DFT results

| crystal | space group | case | functional | strain energy E_s [meV/atom] | direction-averaged in-plane stress σ_ip (positive for tension) [GPa] |
|---|---|---|---|---|---|
| monoclinic MnVO4 | P2_1/c | ε_biax = +1.6% in the (010) plane | MACE-MPA-0 (machine-learned potential) | 3.763 | 3.607 |